DFT results

compound  symmetry  method  remark  enthalpy of mixing ΔH_mix from the R3̄m end members CsAcS₂ and CsAcSe₂ [meV/atom]
Cs₂Ac₂Se₃S  Pm, no. 6  HISS  doubtful: it includes the strain energy of another functional's geometry  3.525